DFT results

Formula & Case & Method & Remark & κ_L at 300 K with 1 × 10¹⁷ defects/cm³ [W/m-K] & κ_lat(300 K) at a defect concentration of 1×10¹⁸ cm⁻³ [W/m-K] & κ_L at 300 K with 1 × 10¹⁹ defects/cm³ [W/m-K] & Lattice thermal conductivity at 300 K for a defect concentration of 1 × 10²⁰ cm⁻³ [W/m-K] \\
\hline
4H-carborundum & Ru on the Si site (Ru_{Si}), 4H structure, uncharged defect at the h site of the Si sublattice, mean over all directions & HSE06 (partly with r2SCAN force constants) + T-matrix and Boltzmann transport & the same calculation in r2SCAN missed its lab check; from a small supercell, whose images affect the defect strongly & 466 & 432 & 337 & 184 \\